With PET-OMat-S (machine-learned potential), we obtain for an isolated sheet of BiGaSb6Se4Te8 an energy of mixing from BiSb3Se2Te4 and GaSb3Se2Te4 as such sheets of 1.496 meV/atom.